Simulation summary

- Hg2Zn2Se3Te (Cm): Stillinger-Weber (force field) lowest Γ-point phonon frequency excluding acoustic modes (imaginary reported as negative) 54.11 1/cm
- ordered Hf0.25Zr0.25Ti0.5NiGe (Pm): r²SCAN+rVV10 (remark: doubtful) conduction-band effective mass 0.80 m₀
- ordered Hf0.5Zr0.5NbSi (I4mm): DFT (PBEsol) (remark: without LO-TO splitting) highest optical phonon frequency at Γ 363 1/cm
- ZrNiCuAl (P-6m2): r2SCAN meta-GGA D(E) averaged from about 0.2 eV below to about 0.2 eV above EF 0.580 states/eV per atom
- Ba2CaNbO6 (C2/m), -1.5% uniaxial strain along [100]: HSE06 hybrid DFT calculated Eg 0.00 eV
- CdGeN2 (I-42d): HSE06 hybrid DFT calculated Eg 2.05 eV
- SrHfV2O8 (P-3m1): HSE06 hybrid DFT calculated Eg 4.79 eV
- MgSiO3 (P2_1/m): rVV10 heat of formation -2.93 eV atom⁻¹ [lab value: MgSiO3 (enstatite, Pbca): formation enthalpy -1549 kJ/mol, or -3.2109 eV/atom (298 K)]